Computed values

With r2SCAN, we obtain for the (2-1-11) surface of Mg7In2 in P-31m (remark: on (2−1−11), next to Mg) a H2 dissociation barrier starting from the gas-phase molecule at the r2SCAN level of 0.901 eV, a r2SCAN final-state (FS) energy of H2 split into neighbouring adsorbates of -0.24 eV and a H2 dissociation TS energy (r2SCAN) of 0.90 eV.
Calculations on V6NiGa in Pm-3, no. 200 with r2SCAN yield a V/N of 12.9 Å³/atom.
Calculations on a Sc4AgZn3(01-18) slab in R-3m, no. 166 with r2SCAN yield a specific surface energy of 1.40 J m-2.
Calculations on CrFe3B2 in Fmm2 with r2SCAN yield an enthalpy of formation of -0.17 eV per atom.
Calculations on a Li2MnZr6Cl15(1 0 0) slab in I4/mmm, no. 139 with the study of adsorption in HSE06+D4 (starting from r2SCAN+rVV10's structures) yield an energy of adsorption of CO from the D4-corrected HSE06 hybrid functional of -0.43 eV.
Calculations on the (11-1) surface of Y2O2(O2) in C2/m with r2SCAN yield a VBM depth below vacuum of 5.33 eV.
With r2SCAN+U, we obtain for MgGe4V2O12 in P1, no. 1 a maximum local moment m_max of 1.51 Bohr magnetons, a saturation magnetization of 0.00 T and a lowest energy among non-FM spin configurations, referenced to FM of -1 meV per magnetic atom.
With derived from HSE06, and from the study of doping limits (r2SCAN, against HSE06's band edges), we obtain for Li3InO3 in P-31c a Fermi energy range ΔE_F between the two doping limits of 1.73 eV.